DFT results

Compound & Space group & System & Functional & Remark & Result \\
\hline
rutile TiO2 & P42/mnm & vacancy of O, charge +1, spin 1/2, about Cs symmetry, nucleus: Ti with 5 O at 1.75 to 1.98 Å, 2.84 Å from the atom with the most spin & PBEsol on HSE06 geometries & the defect's images may have set the spin's place; its structure isn't quite that of the measured centre & integrated spin magnetization in the atom's Voronoi volume 0.071 electrons \\
β-Ga2O3 & C2/m & Sc on Ga's site, octahedral Ga site, neutral, 1e20 defects/cm³, averaged over directions & HSE06 (partly with r²SCAN force constants) + T-matrix and Boltzmann transport & the same calculation in r2SCAN missed its lab check & phonon thermal conductivity k_ph at 300 K for a Casimir length of 20 nm 5.51 W/m-K; phonon thermal conductivity k_ph at 300 K for a Casimir length of 100 nm 8.82 W/m-K; phonon thermal conductivity k_ph at 300 K for a Casimir length of 1000 nm 13.2 W/m-K \\
Al/Al via interface, fcc (111) on both sides, with 8 N atoms/nm² at the interface & - & listed from the bottom up, close-packed rows parallel, the two leads aligned & PBEsol + Landauer transport & the same calculation in r2SCAN missed its lab check on sharp joins of pure metals; an idealized interface & RA product 0.822 fΩ m²; 1 − T̄ (T̄ = mean electron transmission probability) 54.8 %; Landauer–Büttiker conductance per unit area 0.6667 ×10¹⁵ S/m² \\
reaction Al(C2H5)(dmap)* → Al(dmap)* + C2H5* on Al-terminated θ-CuAl2(001) & - & dmap: 1-dimethylamino-2-propoxide & RPBE//rev-vdW-DF2 & - & forward barrier E_a,fwd, referenced to the adsorbed reactant 0.73 eV \\